* Pd5SnGa (P4/mmm): DFT (PBEsol) heat of formation -0.52 eV/atom
* Ag₅Li₃ (P4/mmm), at 3 GPa: HSE06 hybrid DFT theoretical energy gap 0.00 eV
* Cu₃Co₂PtNi₂ (Fmmm): HSE06 hybrid DFT (remark: doubtful: it relaxed to a cell whose proportions differ from the given one's by over 8%) theoretical energy gap 0.00 eV
* CaCu₂Zn₃O₆ (P31m): DFT (PBEsol) heat of formation -1.32 eV/atom
* Co₂Pt₃Ni₃ (Pm): EAM (force field) lowest optical-branch frequency at the BZ center (negative for an imaginary mode) 75.05 cm-1
* In₂Ga₅Bi₇ (R3m): MACE-MPA-0 (machine-learned potential) atomic volume 34.3 Å^3/atom
* Al₅As₃Se₃ (Pmm2), at 1 GPa: HSE06 hybrid DFT unit cell dimension a 3.926 Å, cell parameter along the b axis 11.76 Å, unit-cell parameter c 5.628 Å, mass density 3.812 g/cm^3, mean NN distance 2.391 Å, shortest bond length from As to its first coordination sphere 2.430 Å
* Mn₅CoIn₆ (Immm): HSE12s total magnetic moment per atom 1.88 Bohr magnetons per atom